First-principles data

DD-PBE0 on HSE06 geometries predicts that a vacancy–vacancy defect pair (V_Ge–V_Si) in zincblende SiGe (an ordered alloy, charge -3, spin 1/2, about C1 symmetry, nucleus: Ge with 3 Si at 2.42 to 2.44 Å, with the most spin) (remark: sensitive to the k-mesh; the isotropic part lacks core polarization) has an a_iso(⁷³Ge) of -160 MHz and a ⁷³Ge dipolar hyperfine constant T (A∥ = a_iso + 2T) of -9.07 MHz.